## Bi4IrBr2 in I4/m, #87
GGA-PBE results
net magnetization: 0.00 Bohr magnetons per atom

## Pb3TlSrCs3 in Cmc21, #36
mBJ results
theoretical difference between the lowest direct gap and the fundamental band gap in mBJ: 0.00 eV

## AlFeTl2O4 in I-4, #82
r2SCAN+rVV10 results
net magnetization: 0.00 Bohr magnetons per atom

## BeK3F5 in Fm-3m, #225
r2SCAN+rVV10 results
net magnetization: 0.00 Bohr magnetons per atom

## AgRbO2 in Cmcm, #63
GGA-PBE results
E_form: -0.69 eV per atom

## Li3Ba3Sn2Bi in P-6m2, no spin
r²SCAN results
atomic volume: 32.7 Å^3/atom

## Cs4InCrCl8 in Cmmm
r2SCAN+U results
maximum atomic magnetic moment μ_max: 2.97 μB
magnetisation μ0M: 0.00 T
energetic preference for ferromagnetism over the lowest-lying alternative ordering: -26.8 meV per magnetic atom

## RhAsO4 in I41md
r2SCAN+rVV10 results
E_form: -1.18 eV per atom

## Cd2BaSb2 in I4/mmm, #139
HSEsol results
ρ: 6.72 g/cc

## OsNiW in Ama2, #40, (100) surface, no spin
r²SCAN results
vacuum work function: 5.03 eV

## TcFeLiO4 in Imma, #74
HSE results
ρ: 5.02 g/cc

## LaK2CsCl6 in Fm-3m, #225
r2SCAN+rVV10 results
net magnetization: 0.00 Bohr magnetons per atom

## VAg2O4 in P-1, #2
r²SCAN results
theoretical band gap: 0.00 eV

## wurtzite beryllia
GGA-PBE results
ρ: 2.96 g/cc
energy relative to the most stable decomposition products: -2735 meV per atom
E_coh: 6.16 eV per atom
expt.: density 3008 kg/m³, or 3.008 g/cm³ (hexagonal), cohesive energy 269 kcal/mol (298 K)

## Mn2TiO2F4 in P42nm
r2SCAN+U results
net magnetization: 0.00 Bohr magnetons per atom

## Ir2Cu in P-6m2
r²SCAN results
E_form: 0.09 eV per atom